Computed values

## the reaction SiHN(CH3)2* → SiN(CH3)2* + H* on Si/Ti-terminated C54-TiSi2(131) (axes a < b < c)
r2SCAN+rVV10//rev-vdW-DF2 results
remark: not checked against measurements
reaction energy (each species adsorbed separately): 0.07 eV